DFT results

Calculations on a surface Hf atom (bonded to 4 F and O, and to C of the adsorbate; 0.2 Å below the adsorbate-free surface's top heavy atom) beside reacted InMe3 (split into C2H6In (on F) and CH3 (on Hf)) on fluorinated m-HfO2(-111) at a coverage of 18.3 F atoms nm⁻² (coverage 0.76 × 10¹⁴ cm⁻²) with r2SCAN ΔSCF on r2SCAN+rVV10 geometries (remark: its lab check passed, but had no case like this; the surface is metastable, as it has a lower form; its calibration, in a metal, may not carry over; other products may be lower; less sure for a transition metal in a compound) yield a binding energy E_b of the hafnium 4f7/2 level with respect to the vacuum level of the surface without adsorbates (calibrated to one measured line) of 24.39 eV.